DFT results

Q: What does r²SCAN give for a Pd atom occupying a Hf lattice site in dihafnium sulfide [P63/mmc] (Pd doping level: 3.57%)?
A: The lattice parameter along the a axis is 3.373 Å, the unit-cell edge length c is 11.77 Å, the avg. dopant–NN distance (3 neighbors) is 2.762 Å and the ΔV/V (per-atom volumes) is -0.248 %.

Q: What does r²SCAN give for Zn2SeTe [Pmm2]?
A: The lattice parameter along the a axis is 4.170 Å, the b-axis lattice constant is 12.54 Å and the unit-cell edge length c is 5.863 Å.

Task: estimate the r²SCAN result for a Nb atom occupying a vanadium lattice site in MgV2O4 [I41/amd] (1 of 8 replaced).
Answer: lattice parameter along the a axis 5.938 Å, unit-cell edge length c 8.559 Å, avg. dopant–NN distance (6 neighbors) 2.025 Å and ΔV/V (per-atom volumes) 2.568 %

Q: What does r²SCAN give for an As atom occupying a Se lattice site in Ag2HgSiS2Se2 [C2] (1 of 8 replaced)?
A: The lattice parameter along the a axis is 12.99 Å, the b-axis lattice constant is 5.688 Å, the unit-cell edge length c is 5.726 Å, the mean shortest interatomic distance from the doping site is 2.355 Å and the ΔV/V (per-atom volumes) is -0.308 %.

Task: estimate the r²SCAN result for a Bi atom occupying a S lattice site (next to 1 Cd and 3 Mg) in Mg3Cd4S4Se3 [P1] (1 of 8 replaced).
Answer: lattice parameter along the a axis 4.242 Å, b-axis lattice constant 9.423 Å, unit-cell edge length c 10.24 Å, avg. dopant–NN distance (4 neighbors) 2.822 Å and ΔV/V (per-atom volumes) 3.384 %

Task: estimate the r²SCAN result for Sc2HfNbGe2 [P-4m2].
Answer: lattice parameter along the a axis 3.992 Å, unit-cell edge length c 7.436 Å, density 7.100 g/cc, avg. NN distance rNN 2.833 Å and avg. distance from Hf to its 8 NNs 2.829 Å

Q: What does r²SCAN give for AgGeTaO5 [C2/c]?
A: The lattice parameter along the a axis is 6.910 Å, the b-axis lattice constant is 9.010 Å and the unit-cell edge length c is 7.466 Å.

Q: What does HSE06 give for a Ga atom occupying a B lattice site (site 2 of 2) in calcium tetraborate [Pmn21] (1 of 16 replaced)?
A: The lattice parameter along the a axis is 10.78 Å, the b-axis lattice constant is 4.403 Å, the unit-cell edge length c is 4.239 Å, the avg. dopant–NN distance (4 neighbors) is 1.791 Å and the ΔV/V (per-atom volumes) is 3.751 %.

Q: What does r²SCAN give for an As atom occupying a S lattice site (next to 1 Mn and 2 Nb) in a sheet of NbMn2S6 (1 of 18 replaced)?
A: The lattice parameter along the a axis is 3.368 Å, the b-axis lattice constant is 17.39 Å, the vertical distance between the top and bottom atoms is 3.231 Å, the avg. dopant–NN distance (3 neighbors) is 2.568 Å and the relative change in area per atom is 0.578 %.

Q: What does PBEsol give for an Ag atom occupying a Rh lattice site (next to 6 Al and 3 U) in URhAl [P-62m] (1 of 9 replaced)?
A: The lattice parameter along the a axis is 6.763 Å, the unit-cell edge length c is 4.122 Å, the avg. dopant–NN distance (9 neighbors) is 2.759 Å and the ΔV/V (per-atom volumes) is 1.273 %.

Q: What does r²SCAN give for Ba7Sb4O [C2/m]?
A: The lattice parameter along the a axis is 18.20 Å, the b-axis lattice constant is 5.769 Å and the unit-cell edge length c is 12.49 Å.

Task: estimate the PBEsol result for CsZn2BO3Cl2 [R32].
Answer: lattice parameter along the a axis 4.997 Å, unit-cell edge length c 28.17 Å, density 3.217 g/cc, avg. NN distance rNN 1.922 Å and avg. distance from Zn to its 3 NNs 1.952 Å